Calculated properties

According to r²SCAN, Ag2CaS2 in I41/amd (remark: doubtful) has a directional harmonic mean hole mass ⟨1/m_h*⟩⁻¹ of 0.425 m_0.
According to GGA-PBEsol, Cl6Cs3Rh in R-3 (remark: doubtful) has a directional harmonic mean hole mass ⟨1/m_h*⟩⁻¹ of 5.412 m_0.
According to r²SCAN, K2BaSnI6 in R3 (at 1 GPa) (remark: doubtful) has a directional harmonic mean hole mass ⟨1/m_h*⟩⁻¹ of 1.824 m_0.
According to HLE16, AlAs3Ga4Sb2 in Imm2 (under an applied pressure of 0.5 GPa) has a directional harmonic mean hole mass ⟨1/m_h*⟩⁻¹ of 0.093 m_0.
At the AM05 level, LaMg2O6Ta in R-3 (+3% axial strain along [11-20] at fixed cross-section) (remark: doubtful) shows a directional harmonic mean hole mass ⟨1/m_h*⟩⁻¹ of 2.580 m_0.
At the LAK level, As2SSe2 in R-3m (+1.2% uniaxial strain parallel to [11-20]) (remark: doubtful) shows a directional harmonic mean hole mass ⟨1/m_h*⟩⁻¹ of 0.713 m_0.
At the GGA-PBEsol level, F3HLi4 in Pm-3m (+1.5% uniaxial strain parallel to [111]) shows a directional harmonic mean hole mass ⟨1/m_h*⟩⁻¹ of 1.956 m_0, a strain energy per atom of 0.734 meV per atom and an applied uniaxial stress (σ > 0 for tension) of 1.972 GPa.
At the MS-B86bl level, Sc3GaAl4N8 in Cm (remark: doubtful) shows a directional harmonic mean hole mass ⟨1/m_h*⟩⁻¹ of 3.648 m_0.
At the r²SCAN level, AlAs4GaInSc in Pm (under an applied pressure of 1 GPa) shows a directional harmonic mean hole mass ⟨1/m_h*⟩⁻¹ of 0.190 m_0.
According to SOGGA, C22H24S2 in P-1 (under an applied pressure of 1.5 GPa) (remark: doubtful) has a directional harmonic mean hole mass ⟨1/m_h*⟩⁻¹ of 2.613 m_0.
At the GGA-PBEsol level, CdK2Sb2Sr in P-4m2 (at the lattice parameters of Rb2SrCdSb2) (remark: doubtful) shows a directional harmonic mean hole mass ⟨1/m_h*⟩⁻¹ of 0.292 m_0.
At the GGA-PBEsol level, Cs2O3Se in P321 (remark: doubtful) shows a directional harmonic mean hole mass ⟨1/m_h*⟩⁻¹ of 2.551 m_0.
According to r2SCAN-L, S3Sb4Se2 in C2/c has a directional harmonic mean hole mass ⟨1/m_h*⟩⁻¹ of 0.264 m_0 and a median optical transition energy of 3.316 eV.
According to r2SCAN+D3(BJ), CTe2 in Pbcn ((001)-plane biaxial strain: +1.6%, cell clamped out of plane) has a directional harmonic mean hole mass ⟨1/m_h*⟩⁻¹ of 0.526 m_0, a strain energy per atom of 0.868 meV per atom and a direction-averaged in-plane stress σ_ip (positive for tension) of 0.240 GPa.
According to r²SCAN, Cd6S2Se5Zn in R3m has a directional harmonic mean hole mass ⟨1/m_h*⟩⁻¹ of 0.296 m_0.
At the GGA-PBEsol level, Ga2S2Te in I41md (biaxially strained by -1% in the (110) plane) shows a directional harmonic mean hole mass ⟨1/m_h*⟩⁻¹ of 0.492 m_0, a strain energy per atom of 1.092 meV per atom and a direction-averaged in-plane stress σ_ip (positive for tension) of -0.556 GPa.